First-principles data

Formula & Symmetry & Case & experiment & Method & Remark & Result \\
\hline
Ag2AlBSe4 & I-4 & - & - & r²SCAN & - & average volume per atom 21.8 Å³ per atom \\
Pd4S & P-421c & +3.6% uniaxial strain along [100] & - & GGA-PBEsol & without LO-TO splitting & highest-frequency Γ mode without LO–TO splitting 319 1/cm \\
Na2MgSiS4 & I-42m & - & - & DD-r2SCANH & - & theoretical E_g (direct) 5.607 eV \\
Ca3N2 (tricalcium dinitride) & P-3m1 & -2.4% biaxial strain in the (10-10) plane & unstrained Ca3N2 (α, anti-bixbyite, Ia-3): band gap 1.55 eV & HSE06 & - & theoretical E_g (direct) 2.979 eV; strain-induced change in total energy 2.872 meV/atom; average in-plane normal stress (+ tensile, − compressive) -1.049 GPa \\